Computed values

We ran HSE06 hybrid DFT on tetragonal AuAsO4 [I-4, tetragonal] and found that its arithmetic mean of the Voigt and Reuss shear moduli is 36.78 GPa, its modulus of elasticity (Hill average) is 89.90 GPa, its elastic constant C11 is 194.3 GPa, its elastic constant C12 is -41.18 GPa, its elastic constant C13 is 37.81 GPa and its elastic constant C33 is 57.01 GPa.
We ran PBEsol+D3(BJ) on Ba3In2P4 [C2/c] and found that its theoretical largest energy gap near the Fermi level is 1.116 eV and its theoretical ε(lowest unoccupied) − ε(highest occupied) is 1.116 eV.
We ran PET-OMAD-S (machine-learned potential) on Pd2Se3 [Pbcn] and found that its E_form is -0.31 eV/atom.
When a (010)-oriented slab of Ni2Pt (about 11 Å thick) is calculated with PBEsol+SOC, the workfunction is 5.38 eV.
When a neutral N interstitial defect in hexagonal BiMg15 [P-6m2, hexagonal] (32-atom cell, Bi-rich) is calculated with HSE06 hybrid DFT (remark: doubtful: it includes the strain energy of another functional's geometry), the energy of formation is -1.52 eV.
When the (100) surface of orthorhombic VTi2O6 [Pnnm, orthorhombic] (7.0 Å film) is calculated with HSE06 hybrid DFT, the net spin moment is 0.11 μB/atom.
We ran HSE06 hybrid DFT on tetragonal RuWV4 [P4/mmm, tetragonal] and found that its DOS within ~0.2 eV of EF is 0.504 states/eV per atom.
We ran r2SCAN+SOC on a neutral F interstitial in HgZn3Te4 [Pmm2] (32-atom cell, from the pure elements) (remark: doubtful: it includes the strain energy of another functional's geometry) and found that its energy of formation is -2.11 eV.
When a neutral Al vacancy (9-fold site) in tetragonal Al3FeSi2 [I4cm, tetragonal] (24-atom cell, from the pure elements) is calculated with r2SCAN meta-GGA, the energy of formation is 1.20 eV.
When WPt3 [P63/mmc] is calculated with DFT (PBEsol), the cell volume per atom is 15.1 Å3/atom.
When monoclinic MoNb2TaGe8 [Pm, monoclinic] is calculated with r2SCAN+SOC, the DOS within ~0.4 eV of EF is 0.434 states/eV per atom.
We ran HISS on tetragonal Al2Ag2Sr [I4/mmm, tetragonal] and found that its theoretical band gap is 0.00 eV.
We ran r2SCAN meta-GGA on tetragonal uranium diarsenide [P4/nmm, tetragonal] and found that its DOS within ~0.2 eV of EF is 1.025 states/eV per atom, its spin polarization near EF is 69.00 % and its maximum local spin moment is 1.686 μ_B. Measurements on it find an ordered moment of 1.6 μB (for U, 4.2 K).
When the (10-10) surface of IrAlF6 [R-3] (4.3 Å film) is calculated with r2SCAN+rVV10, the theoretical direct band gap is 1.339 eV.
When monoclinic GaSr2SiN [P2_1/m, monoclinic] is calculated with r2SCAN meta-GGA, the arithmetic mean of the Voigt and Reuss shear moduli is 37.39 GPa, the modulus of elasticity (Hill average) is 91.36 GPa, the Poisson's ratio (Hill) is 0.222, the polycrystalline longitudinal elastic wave velocity vl is 5.040 km/s, the polycrystalline transverse sound velocity is 3.014 km/s and the ΘD (elastic) is 348.4 K.
When CaHOF [Pmn21] is calculated with SevenNet-0 (machine-learned potential), the E_form is -2.67 eV/atom.